Pt4Zn3Al (I4/mmm); r²SCAN; mass per unit volume 14.69 g cm⁻³; formation energy with respect to competing phases 11 meV atom⁻¹; atomization energy per atom 4.59 eV per atom; total DOS at the Fermi energy 0.18 per eV per atom
orthorhombic TiNF (Imma); HSE; ΔE_f -2.25 eV per atom
orthorhombic SnBrF (Pnma); r2SCAN+rVV10; mean atomic volume 24.4 A^3/atom
orthorhombic Nb₂BN (Cmcm); PBEsol, quasi-harmonic to first order; α_L (directional mean, 300 K, PBEsol) 5.8 10⁻⁶/K; average linear thermal expansion coefficient from 300 to 1000 K calculated with PBEsol 7.0 10⁻⁶/K; average Grüneisen parameter at room temperature (PBEsol) 1.80